Computed values

monoclinic GaAu11Ba [No. 12] was studied in r2SCAN, where its plasma frequency equals 4.46 eV, its rms Fermi velocity equals 7.74 ×10⁵ m/s, its resistivity times mean free path equals 20.1 ×10⁻¹⁶ Ω m², its lowest plasma frequency equals 4.03 eV, its highest plasma frequency equals 5.04 eV and its resistivity times mean free path along best axis equals 16.0 ×10⁻¹⁶ Ω m².

Within r2SCAN, tetragonal SnIn3Pt4Ba2 [No. 115] is found to have a plasma frequency of 3.99 eV, a rms Fermi velocity of 5.50 ×10⁵ m/s, a resistivity times mean free path of 17.9 ×10⁻¹⁶ Ω m², a lowest plasma frequency of 2.49 eV, a highest plasma frequency of 4.55 eV and a resistivity times mean free path along best axis of 13.7 ×10⁻¹⁶ Ω m².

tetragonal Pt3PdLa2Sb4 [No. 115] was studied in r2SCAN, where its plasma frequency equals 3.70 eV, its rms Fermi velocity equals 6.51 ×10⁵ m/s, its resistivity times mean free path equals 24.8 ×10⁻¹⁶ Ω m², its lowest plasma frequency equals 2.65 eV, its highest plasma frequency equals 4.12 eV and its resistivity times mean free path along best axis equals 19.8 ×10⁻¹⁶ Ω m².

tetragonal Fe2GdGe2 [No. 139] was studied in r2SCAN, where its plasma frequency equals 3.96 eV, its rms Fermi velocity equals 5.57 ×10⁵ m/s, its resistivity times mean free path equals 19.4 ×10⁻¹⁶ Ω m², its lowest plasma frequency equals 3.73 eV, its highest plasma frequency equals 4.38 eV and its resistivity times mean free path along best axis equals 18.4 ×10⁻¹⁶ Ω m².